First-principles data

When bis(ethylcyclopentadienyl)ruthenium adsorbed on a full inhibitor layer of aniline (bound by aniline → aniline*; 3.3 per nm²), less one molecule per cell, on amorphous HfO₂ with a surface F density of 6.7 nm⁻² (simulation cell cross-section 1.19 nm²) is calculated with ωB97M-V//r2SCAN+rVV10 (remark: not checked against measurements; one patch of a glass that a learned potential made; the slab has a lower form), the molecular adsorption energy, E(surface + molecule) − E(surface) − E(molecule) is -1.23 eV.
When the reaction Si-H* + Hf(NMe2)4 → Si-NMe2* + HfH(NMe2)3 (Hf(NMe2)4 = tetrakis(dimethylamido)hafnium) on Si0.5Ge0.5(100)-(2×1), with one H on each dimer atom (1.22 nm² cell, gas at 10 Pa) is calculated with transition-state theory on ωB97M-V//r2SCAN+rVV10 (remark: r2SCAN+rVV10 missed its lab check on sticking probabilities; an approximate top, which may be no true saddle; one random arrangement of the alloy; with estimated vibrations), the log10 of the rate constant from the adsorbed state in s⁻¹ at 250 °C is 3.5.
When the reaction [C6H6N]* + HfCl4 → Cl* + [C6H6N]HfCl3 at a full inhibitor layer of aniline (bound by aniline + OH* → C6H6N* + H2O; 3.3 per nm²) on hydroxylated h-La₂O₃(0001) with 10.0 OH nm⁻² (simulation cell cross-section 1.20 nm²) is calculated with ωB97M-V//r2SCAN+rVV10 (remark: not checked against measurements; other bonds change too; the slab has a lower form; the surface has many forms, and lower ones may exist), the energy of the separated products relative to the separated reactants is 0.17 eV.
When the reaction Mo(PhEt)2 → Mo(PhEt)* + PhEt* (Mo(PhEt)2 = bis(ethylbenzene)molybdenum) on clean (0001) facet of Co (lateral cell area 1.47 nm², under 10 Pa of gas) is calculated with transition-state theory on rev-vdW-DF2//r2SCAN+rVV10 (remark: this method missed its lab check on sticking probabilities; from a constrained structure, not a true saddle; with estimated vibrations), the log10 of the rate constant of the reverse reaction in s⁻¹ at 250 °C is -0.4.
When the reaction [C7H8N]* + Ru(tmm)(CO)3 → [C7H8N]Ru(tmm)(CO)2* + CO (Ru(tmm)(CO)3 = tricarbonyl(trimethylenemethane)ruthenium) at a full inhibitor layer of p-toluidine (bound by toluidine → C7H8N* + ½ H2; 1.9 per nm²) on bare Ru(0001) (1.57 nm² cell, gas at 10 Pa) is calculated with transition-state theory on rev-vdW-DF2//r2SCAN+rVV10 (remark: not checked against measurements; an unconfirmed saddle; with estimated vibrations), the log₁₀ of the net reaction rate per surface site (s⁻¹) at 150 °C, side reactions ignored is -14.4, the log₁₀ of the net reaction rate per surface site (s⁻¹) at 250 °C, side reactions ignored is -11.9 and the log₁₀ of the net reaction rate per surface site (s⁻¹) at 350 °C, side reactions ignored is -10.1.
When the reaction O-[C3H9Si]* + Y(MeCp)3 → O-Y(MeCp)2* + [C3H9Si]MeCp (Y(MeCp)3 = tris(methylcyclopentadienyl)yttrium) at a full inhibitor layer of (dimethylamino)trimethylsilane (bound by SiMe3(NMe2) + H* → SiC3H9* + C2H7N; 2.8 per nm²), less one molecule per cell, on amorphous SiO₂ surface bearing 4.1 OH groups per nm² (simulation cell cross-section 1.45 nm²) is calculated with HSE06-D3(BJ)//r2SCAN+rVV10 (remark: not checked against measurements; one patch of a glass that a learned potential made; the slab has a lower form), the ΔE_rxn (separated reactants → adsorbed products) is 0.37 eV and the energy of the separated products relative to the separated reactants is 0.19 eV.
When the reaction MoO2Cl2 → MoO2Cl2* (between the inhibitors) at a full inhibitor layer of 2,2,6,6-tetramethyl-3,5-heptanedione (enol) (bound by Hthd → C11H19O2* + ½ H2; 1.7 per nm²) on clean TiN (100) facet (simulation cell cross-section 1.78 nm²) is calculated with rev-vdW-DF2//r2SCAN+rVV10 (remark: not checked against measurements; its electronic state is in doubt), the ΔE_rxn (separated reactants → adsorbed products) is -3.15 eV.
When the reaction Ru(tmm)(CO)3 → Ru(tmm)(CO)2* + CO* (Ru(tmm)(CO)3 = tricarbonyl(trimethylenemethane)ruthenium) on W(110), with half a layer of O in threefold hollows (2×1) (1.13 nm² cell) is calculated with RPBE//r2SCAN+rVV10 (remark: not checked against measurements), the ΔE_rxn (separated reactants → adsorbed products) is 1.25 eV.
When the reaction Ru(chd)(cymene·H)* + H2 → Ru(cymene·H)(H2)* + chd on amorphous WO3 with 4.1 OH per nm² (a model of tungsten's native oxide), carrying the product of O-H* + Ru(cymene)(chd) → O-Ru(chd)(cymene·H)* (lateral cell area 1.46 nm², under 10 Pa of gas) is calculated with transition-state theory on HSE06-D3(BJ)//r2SCAN+rVV10 (remark: not checked against measurements; a higher saddle may lie on the way; a lower path may exist; an unconfirmed saddle; from a constrained structure, not a true saddle; one patch of a glass that a learned potential made; with estimated vibrations), the log10 of the rate constant from the adsorbed state in s⁻¹ at 250 °C is 1.1.
When the reaction Ru(EtCp)2 → Ru(EtCp)* + EtCp* (Ru(EtCp)2 = bis(ethylcyclopentadienyl)ruthenium) on clean NiSi(010) (Pnma setting, b the shortest axis) (simulation cell cross-section 1.13 nm²) is calculated with rev-vdW-DF2//r2SCAN+rVV10 (remark: not checked against measurements; the slab has a lower form), the ΔE_rxn (separated reactants → adsorbed products) is -2.86 eV.
When HfCl4 adsorbed on a full inhibitor layer of butanal (bound by butanal → C4H7O* + ½ H2; 5.4 per nm²), less one molecule per cell, on bare Pt(111) (1.67 nm² cell) is calculated with transition-state theory on optB88-vdW//r2SCAN+rVV10 (remark: not checked against measurements; the reference layer relaxed to a lower form; with estimated vibrations), the Arrhenius activation energy Ea,des for desorption of the intact molecule, T = 250 °C is 0.97 eV, the base-10 logarithm of the rate constant for desorption of the intact molecule in s⁻¹ at 150 °C is 5.6, the base-10 logarithm of the rate constant for desorption of the intact molecule in s⁻¹ at 250 °C is 7.8 and the base-10 logarithm of the rate constant for desorption of the intact molecule in s⁻¹ at 350 °C is 9.3.
When the reaction [C7H5O2]* + Hf(NMe2)4 → NMe2* + [C7H5O2]Hf(NMe2)3 (Hf(NMe2)4 = tetrakis(dimethylamido)hafnium) at a full inhibitor layer of benzoic acid (bound by PhCOOH + NH2* → C7H5O2* + NH3; 4.3 per nm²), less one molecule per cell, on a-Si₃N₄ surface bearing 4.3 NH₂ groups and 4.3 NH groups per nm² (lateral cell area 1.16 nm², under 10 Pa of gas) is calculated with transition-state theory on optB88-vdW//r2SCAN+rVV10 (remark: not checked against measurements; from a constrained structure, not a true saddle; its edge-sharing tetrahedra may be unusually reactive; one patch of a glass that a learned potential made; the final products' energy is unknown; the slab has a lower form; with estimated vibrations), the log₁₀ of the net reaction rate per surface site (s⁻¹) at 150 °C, side reactions ignored is -49.1, the log₁₀ of the net reaction rate per surface site (s⁻¹) at 250 °C, side reactions ignored is -41.0 and the log₁₀ of the net reaction rate per surface site (s⁻¹) at 350 °C, side reactions ignored is -35.5.
We ran r2SCAN+rVV10 on the reaction Hf(NMe2)4 → C8H23HfN4* + H* (by C-H scission; Hf(NMe2)4 = tetrakis(dimethylamido)hafnium) at a full inhibitor layer of aniline (bound by aniline → C6H6N* + ½ H2; 3.7 per nm²), less one molecule per cell, on clean (110) facet of Cu (simulation cell cross-section 1.08 nm²) (remark: not checked against measurements) and found that its ETS − E(separated reactants) is -0.91 eV, its Ea from the adsorbed state is 0.78 eV and its ΔE_rxn (separated reactants → adsorbed products) is -0.95 eV.
When HfCl4 adsorbed on a full inhibitor layer of bis(dimethylamino)dimethylsilane (bound by SiMe2(NMe2)2 + H* → SiC4H12N* + C2H7N; 2.0 per nm²), less one molecule per cell, on Mo native oxide, modeled as a-MoO₃ with 4.1 OH/nm² (simulation cell cross-section 1.46 nm²) is calculated with HSE06-D3(BJ)//r2SCAN+rVV10 (remark: not checked against measurements; one patch of a glass that a learned potential made), the molecular adsorption energy, E(surface + molecule) − E(surface) − E(molecule) is -1.17 eV.
We ran rev-vdW-DF2//r2SCAN+rVV10 on tetrakis(ethylmethylamido)hafnium adsorbed on amorphous InGaZnO₄ surface bearing 6.9 OH groups per nm² (simulation cell cross-section 2.33 nm²) (remark: not checked against measurements; includes a rearrangement of the surface; one patch of a glass that a learned potential made; the adsorbed molecule has a nearly broken bond; the slab has a lower form) and found that its molecular adsorption energy, E(surface + molecule) − E(surface) − E(molecule) is -2.25 eV.
When bis(ethylcyclopentadienyl)ruthenium adsorbed on a full inhibitor layer of aniline (bound by aniline → C6H6N* + ½ H2; 3.9 per nm²), less one molecule per cell, on 0.50 ML O/Mo(110) in the (2×1) phase (3-fold hollow sites) (simulation cell cross-section 1.82 nm²) is calculated with optB88-vdW//r2SCAN+rVV10 (remark: not checked against measurements), the molecular adsorption energy, E(surface + molecule) − E(surface) − E(molecule) is -0.97 eV.
We ran transition-state theory on rev-vdW-DF2//r2SCAN+rVV10 on H2 adsorbed on amorphous TiO₂ (4.1 OH/nm²) after O-H* + RuCp2 → O-Ru(C₅H₅)* + CpH (lateral cell area 1.46 nm², under 10 Pa of gas) (remark: not checked against measurements; includes a rearrangement of the surface; one patch of a glass that a learned potential made) and found that its base-10 logarithm of the equilibrium fractional coverage of the intact adsorbate at 250 °C, without reactions is -8.0.
We ran r2SCAN+rVV10 on HfCl4 adsorbed on a full inhibitor layer of acetic acid (bound by AcOH + OH* → C2H3O2* + H2O; 5.6 per nm²) on Cu2O(100) with 5.6 bridging OH per nm² (a model of copper's native oxide) (1.43 nm² cell) and found that its shortest Hf–O distance between the molecule and an inhibitor (Hf in the molecule, O in the inhibitor) is 2.13 angstrom, its vertical distance of the precursor's Hf above the undisturbed layer's highest heavy atom is 0.3 angstrom and its total Bader charge of the adsorbed molecule is -0.09 e.
When the reaction MoO2Br* + H2 → MoHO2* + HBr on N-MoO₂Br* on AlN(0001) (surface Al terminated by 75% NH₂ and 25% NH₃), formed by reaction of MoO₂Br₂ with N-H* and elimination of HBr (simulation cell cross-section 1.00 nm²) is calculated with optB88-vdW//r2SCAN+rVV10 (remark: not checked against measurements; the polar slab has an unscreened field; the precursor's own reaction is doubtful), the energy of the separated products relative to the separated reactants is 1.51 eV.